Calculated properties

crystal, theory, remark, "E_b for penetration through the sheet, from the landing site [eV]"
one Sc adatom on free-standing monolayer h-BN with a four-atom hole (one N and its three neighbours) whose 6 rim atoms are replaced by O, HSE06+rVV10 on r2SCAN+rVV10 geometries, not checked against measurements; leaving the opening costs more, 0.13